Calculated properties

ordered PtSe1.5Te0.5 (Pm), two-dimensional (2D) nanosheet, 3 layers thick by rVV10 → calculated band gap 0.0 eV
NiSnSb (nickel tin antimonide) (R-3m), (0001) surface, slab thickness = 21.1 Å by PBEsol+DMFT → calculated band gap 0.0 eV
TlCdSb, (010) film, about 10 Å thick by r2SCAN → calculated band gap 0.4 eV
Cs2SrSn2S4 (cesium strontium tin sulfide) (C2/m), (100) surface, slab thickness = 7.9 Å by LDA → calculated band gap 1.7 eV
Y2Ta2C3 (yttrium tantalum carbide) (C2/m), (001) surface, slab thickness = 10.9 Å by r2SCAN+D3(BJ) → calculated band gap 0.0 eV
TiNb4C4 (titanium niobium carbide) (I4/m), (001) surface, slab thickness = 6.7 Å by PBEsol → calculated band gap 0.0 eV
KEuPdO3 (potassium europium palladium oxide) (C2/m), (100) surface, slab thickness = 6.3 Å by HISS → calculated band gap 3.0 eV
Mg4TeSeS10 (P-1) by revTPSS → calculated band gap 0.0 eV